First-principles data

Compound, Case, Theory, Remark, Ground-state intrinsic atomic orbital charge q_IAO of O [e]
all-amorphous Al2O3-on-InGa3Zn2O8 stack, "O atom (bonded to 1 Al at 1.74 Å, 1 Ga at 1.85 Å and 1 Zn at 2.01 Å; 4.0 Å from the defect's centre; 1.1 Å into the amorphous InGa3Zn2O8 from the interface) at an O vacancy with added 2 H (charge +4; 1.1 Å into the amorphous Al2O3 from the interface) in a stack", HSE06, one small model of the interface; includes a wider rearrangement of the stack; atoms move off their sites; the passivant doesn't stay bonded at the defect, -0.96
(001) silicon with HfO2 over a nitrogen-containing SiO2 interlayer, O atom (bonded to 2 Si at 1.65 to 1.66 Å with an angle of 142°; 1.7 Å from the defect's centre; 0.1 Å into the amorphous SiO2 from the Si/SiO2 interface at the channel's upper face) at a Si dangling bond (backed by two Si and one O) (charge 0; spin moment 1 μB; 0.4 Å into the Si from the Si/SiO2 interface at the channel's upper face) in a stack, HSE06, one small model of the interface, -0.87
Si(110) with an overlayer of SiO2, O atom (bonded to 2 Si at 1.58 to 1.66 Å with an angle of 137°; 1.6 Å from the defect's centre; 1.8 Å into the amorphous SiO2 from the interface) at a Si dangling bond (backed by two O and one Si) (charge +1; 1.0 Å into the amorphous SiO2 from the interface) in a stack, HSE06, one small model of the interface, -0.87
Al2O3 on As-terminated GaAs(001), O atom (bonded to 2 Al at 1.66 to 1.67 Å with an angle of 167°; 4.7 Å into the amorphous Al2O3 from the interface) in a stack, HSE06, one small model of the interface, -0.93
all-amorphous Al2O3-on-In3GaZn2O8 stack, O atom (bonded to 1 N at 1.54 Å and 2 Al at 1.79 to 1.80 Å; bonded to the added N; 4.3 Å into the amorphous Al2O3 from the interface) at an O vacancy with added N (charge +1; 5.2 Å into the amorphous Al2O3 from the interface) in a stack, HSE06, one small model of the interface; includes a wider rearrangement of the stack, -0.59
nitrogen-containing SiO2 on the ±(0001) surfaces of 4H-SiC, O atom (bonded to 1 H at 0.97 Å and 1 Si at 1.60 Å with an angle of 125°; bonded to the added H; 1.2 Å into the amorphous SiO2 from the interface at the C face (000-1) of 4H-SiC) at interstitial H (charge 0; spin moment 1 μB; 1.0 Å into the amorphous SiO2 from the interface at the C face (000-1) of 4H-SiC) in a stack, HSE06, "one small model of the interface; the H stays a proton, with its electrons on the stack's own atoms", -0.83
amorphous HfO2 on amorphous Al2O3, O atom (bonded to 1 Al at 1.82 Å and 2 Hf at 2.07 to 2.17 Å; 1.6 Å from the defect's centre; 1.3 Å into the amorphous HfO2 from the interface) at an O vacancy (charge +1; spin moment 1 μB; 1.7 Å into the amorphous HfO2 from the interface) in a stack, HSE06, one small model of the interface; includes a wider rearrangement of the stack; the carrier is trapped on other atoms nearby, -0.82
SiO2/strained-Si0.75Ge0.25(001) (in-plane lattice constant of Si), O atom (bonded to 2 Si at 1.65 Å with an angle of 147°; 4.2 Å from the defect's centre; 0.2 Å into the Si0.75Ge0.25 from the interface) at interstitial H (charge -1; 0.2 Å into the amorphous SiO2 from the interface) in a stack, HSE06, one small model of the interface; the alloy is an ordered stand-in, -0.89
Al2O3 on the cation-terminated (001) face of In0.5Ga0.5As, O atom (bonded to 3 Al at 1.78 to 1.83 Å; 2.5 Å from the defect's centre; 2.5 Å into the amorphous Al2O3 from the interface) at an O vacancy (charge 0; 3.3 Å into the amorphous Al2O3 from the interface) in a stack, HSE06, one small model of the interface; the alloy is an ordered stand-in, -0.90
amorphous SiO2 on amorphous InGaZnO4, "O atom (bonded to 1 Ga at 1.97 Å, 2 Zn at 1.98 to 1.99 Å and 1 In at 2.07 Å; 1.0 Å into the amorphous InGaZnO4 from the interface) in a stack", HSE06, one small model of the interface, -1.04
amorphous Y2O3 on amorphous SiO2, O atom (bonded to 4 Y at 2.26 to 2.38 Å; 5.4 Å into the amorphous Y2O3 from the interface) in a stack, HSE06, one small model of the interface, -0.84
amorphous SiO2 on rutile SnO2(101), O atom (bonded to 2 Si at 1.60 to 1.61 Å with an angle of 138°; 6.4 Å into the amorphous SiO2 from the interface) in a stack, HSE06, one small model of the interface, -0.93